Computed values

According to r²SCAN with HSE06 band edges, a Co atom occupying a C lattice site in 4H-SiC (2a position with (x, y, z) = (0, 0, 0.19)) has a unpaired electrons (charge +2) of 1, a unpaired electrons (charge +1) of 0.00, a unpaired electrons (charge 0) of 1 and a unpaired electrons (charge -1) of 0.00.
At the r²SCAN+rVV10 with HSE06 band edges level, a C atom occupying a Sb lattice site in BiMgSr2Sb [Cmc2_1] shows a transition level above valence band (0/-1) of 0.49 eV and a transition level below conduction band (0/-1) of 0.68 eV.
According to r²SCAN, the (110) surface of ZnAlCrS4 [Imma] (ending in half a plane of Zn over 2 S) has a surface energy of 0.7 J/m2.
At the r²SCAN level, a W5Ge3(110) slab [I4/mcm] (top layer half a layer of Ge, then W2Ge) shows a surface energy of 1.5 J/m2.